{"compound": "Al2NTe", "space_group": "R-3m", "method": "GGA-PBEsol", "DOS within ~0.2 eV of E_F [states/eV per atom]": 0.315, "average v_F [10⁵ m/s]": 7.816}
{"compound": "NiPdSi", "space_group": "F-43m", "system": "lattice parameters set to PtPdSi values", "method": "GGA-PBE", "DOS within ~0.2 eV of E_F [states/eV per atom]": 0.724, "average v_F [10⁵ m/s]": 4.555, "single-crystal elastic constant C11 [GPa]": 78.19, "single-crystal elastic constant C12 [GPa]": 103.3, "single-crystal elastic constant C44 [GPa]": 33.70, "maximum atom-resolved spin moment [μ_B]": 0.000}